Simulation summary

- monoclinic HfO2 [P21/c], Al on Hf's site next to Ta on Hf's site, charge +1, spin 1/2, about C1 symmetry, nucleus: O with 1 Al at 1.84 Å and 2 Hf at 2.04 to 2.14 Å, 2.64 Å from the atom with the most spin: r2SCAN on HSE06 geometries (remark: a lower, rearranged state exists) electric quadrupole interaction constant eQV_zz/h of O-17 -1.00 MHz, atomic spin population (Voronoi partitioning) 0.068 electrons
- monoclinic ZrO$_{2}$, pair made of Ge at the Zr position and Ge at the Zr position, charge +1, spin 1/2, about Ci symmetry, nucleus: O with 1 Ge at 1.85 Å and 2 Zr at 2.26 to 2.73 Å, with the most spin, mean of 2 alike: r2SCAN on HSE06 geometries electric quadrupole interaction constant eQV_zz/h of O-17 7.03 MHz, atomic spin population (Voronoi partitioning) 0.474 electrons
- alpha-Al$_{2}$O$_{3}$ [R-3c, rhombohedral], pair made of Ge at the Al position and Ge at the Al position, charge -1, spin 1/2, about C1 symmetry, nucleus: O with 3 Al at 1.81 to 1.97 Å and 1 Ge at 1.97 Å, 1.97 Å from the atom with the most spin: r2SCAN on HSE06 geometries (remark: this charge is never the stable one) electric quadrupole interaction constant eQV_zz/h of O-17 2.33 MHz, atomic spin population (Voronoi partitioning) 0.109 electrons